Simulation summary

- amorphous WO3 slab with a surface OH density of 4.1 per nm², modeling the native oxide on tungsten, reaction MoCl5 → MoCl4* + Cl* at a full inhibitor layer of (dimethylamino)trimethylsilane (bound by SiMe3(NMe2) + H* → SiC3H9* + C2H7N; 2.7 per nm²), less one molecule per cell,, 1.46 nm² cell: optB88-vdW//r²SCAN+rVV10 (remark: not checked against measurements; one patch of a glass that a learned potential made) reaction energy from the separated reactants to the adsorbed products -1.04 eV
- H loss from cyclo[CH2CH2CH2CHCH]* to the surface, giving cyclo[CH2CH2CHCHCH]* + H*, on Ru(10-11): rev-vdW-DF2 (remark: not checked against measurements) energy of reaction with all species adsorbed separately -0.48 eV
- formation of Rh(CO)2* and CH3CH(CH2)CH3* from Rh(CH3CH(CH2)CH3)(CO)2* on RhAl(110) terminated by both Al and Rh atoms: RPBE//rev-vdW-DF2 (remark: this method puts whole depositions too far uphill) energy of reaction with all species adsorbed separately -0.37 eV
- reaction CCHC* → CHC* + C* on Rh(111) precovered with 4.0 CO per nm², 1.01 nm² cell: rev-vdW-DF2 (remark: not checked against measurements) energy of reaction with all species adsorbed separately 0.16 eV
- the reaction Al(iPr-amd)(CH3)2* → Al(iPr-amd)(CH3)* + CH3* on Al/Ni-terminated NiAl(110), iPr-amd: N,N'-diisopropylacetamidinate: RPBE//rev-vdW-DF2 (remark: this method puts whole depositions too far uphill) energy of reaction with all species adsorbed separately 0.36 eV
- a-Al2O3 (7.2 OH/nm²), reaction O-H* + MoO2Cl2 → O-MoO2Cl* + HCl at a full inhibitor layer of ethanethiol (bound by EtSH + OH* → C2H5S* + H2O; 4.5 per nm²), 1.11 nm² cell: r²SCAN+rVV10 (remark: not checked against measurements; one patch of a glass that a learned potential made; the slab has a lower form) reaction energy from the separated reactants to the adsorbed products -0.32 eV
- H atom transfer from adsorbed SiHF3 to the Si-terminated CoSi2(111) surface, leaving SiF3*: r²SCAN+rVV10//rev-vdW-DF2 (remark: not checked against measurements) energy of reaction with all species adsorbed separately -1.25 eV
- dried a-SiO2 with strained, exposed Si sites and 1.4 free OH/nm², reaction O-H* + B2H6 → O-B2H5* + H2, 1.45 nm² cell: HSE06-D3(BJ)//r²SCAN+rVV10 (remark: not checked against measurements; one patch of a glass that a learned potential made; other bonds change too; the slab has a lower form) reaction energy from the separated reactants to the separated products -0.48 eV
- a-HfO2 (6.7 OH/nm²), reaction [C4H9N]H* + HfCp(NMe2)3 → [C4H9N]Hf(C5H5)(NMe2)2* + HNMe2 (HfCp(NMe2)3 = (cyclopentadienyl)tris(dimethylamido)hafnium) at a full inhibitor layer of butylamine (bound by BuNH2 + OH* → C4H10N* + H2O; 4.2 per nm²), 1.19 nm² cell: optB88-vdW//r²SCAN+rVV10 (remark: not checked against measurements; one patch of a glass that a learned potential made) reaction energy from the separated reactants to the adsorbed products 1.20 eV, reaction energy from the separated reactants to the separated products 0.81 eV
- loss of one H atom from adsorbed CH3CH2CH2 to the Mo(110) surface, leaving CH3CHCH2* and H*: r²SCAN+rVV10//rev-vdW-DF2 (remark: not checked against measurements) energy of reaction with all species adsorbed separately -0.56 eV
- clean GaAs(001)-c(4×4)β, strained by +3.0% in its plane, reaction 2 As (top layer) → As2(g) + a dimer vacancy (desorption of a group V dimer) at the two atoms of one dimer (bare As and bare As), the dimer is the middle one of its block, 1.35 nm² cell: RPBE//r²SCAN+rVV10 (remark: not checked against measurements; for the first to leave a perfect terrace) energy change of reaction, final state = separated products 3.40 eV
- hydroxylated (-111) surface of monoclinic ZrO2, with 4.5 bridging OH groups per nm², reaction MoOF4 → MoOF3* + F*, 1.33 nm² cell: optB88-vdW//r²SCAN+rVV10 (remark: not checked against measurements) reaction energy from the separated reactants to the adsorbed products -1.61 eV
- the reaction CH3C(C)CH3* → CH3C(C)CH2* + H* on Al/Co-terminated CoAl(110): r²SCAN+rVV10//rev-vdW-DF2 (remark: not checked against measurements; the slab's lower magnetic state isn't used) energy of reaction with all species adsorbed separately -0.18 eV
- the reaction Mo((CH3)3CNH)N* → Mo((CH3)3CN)N* + H* on Mo/N-terminated β-Mo2N(001): optB88-vdW//rev-vdW-DF2 (remark: this method puts whole depositions too far uphill; the program warned about an electronic state) energy of reaction with all species adsorbed separately -0.13 eV
- a-SiBCN containing 8 at.% H (Si28B24N54C8H10 cell), reaction Si-N + H2O → Si-OH + H-N of one molecule with one Si-N bond, at one 1.71 Å bond picked as typical, with the attacked Si bonded to 3 N and 1 C, and the leaving N to 1 H and 2 Si at angles of 114° and 128° to the bond: rev-vdW-DF2 on r²SCAN+rVV10 geometries (remark: the same calculation in r2SCAN+rVV10 missed its lab check on reaction energies; the glass is a bond-switching model; this glass's gap and easiest reactions may be those of defects; the attacked bond doesn't fully break) energy of the product minus that of the free molecule plus the empty glass 1.07 eV
- H atom transfer from adsorbed CH3CH2CH2CH to the Al-terminated Al3Ti(110) surface, leaving CH3CH2CH2C*: r²SCAN+rVV10//rev-vdW-DF2 (remark: not checked against measurements) energy of reaction with all species adsorbed separately 0.24 eV